Calculated properties

Within revPBE, face-centered cubic palladium(001) (7.8-Å-thick slab) (remark: doubtful: it includes the strain energy of another functional's geometry) is found to have a surface energy of 1.36 J m⁻². Experiment gives Pd (fcc, Fm-3m) a mean surface energy of 2.1 J/m².
Within PBE, Ni$_3$PdSi$_4$ (Pm, #6) is found to have a DOS near E$_F$ (about ±0.4 eV) of 0.299 states/eV per atom, a Hill shear modulus of 75.28 GPa and an isotropic Young's modulus in the Voigt–Reuss–Hill (VRH) scheme of 195.5 GPa.
The (110) surface of orthorhombic tridymite (SiO2) (C2221) (4.4 Å film) was studied in PBE, where its surface energy equals 0.51 J m⁻². In experiments on SiO2 (amorphous), the mean surface energy is 0.26 J/m² (296 K, total surface energy (enthalpy), heat of solution).
Within PBEsol, HfMo$_2$V (P2/m, #10) is found to have a DOS near E$_F$ (about ±0.4 eV) of 1.023 states/eV per atom.
C$_4$HfNb$_2$V(11$\bar{2}$0) (R3m, #160) (6.3-Å-thick slab) was studied in r2SCAN, where its workfunction equals 3.79 eV.
Within LDA, a neutral carbon-on-silicon antisite defect (site 3 of 3) in C$_5$Si$_3$V$_2$ (P3m1, #156) (40 atoms per supercell) is found to have a DOS near E$_F$ (about ±0.4 eV) of 0.411 states/eV per atom and a highest spin moment of any atom of 0.000 μ_B.
Within PBE, the (100) surface of TaMoN (P4/nmm) (4.6 Å film) is found to have a workfunction of 4.10 eV.
Within PET-OMAD-S (machine-learned potential), a 2D sheet of Bi$_4$S$_7$Sb$_2$Te$_2$ is found to have a ΔE$_f$ of -0.25 eV per atom.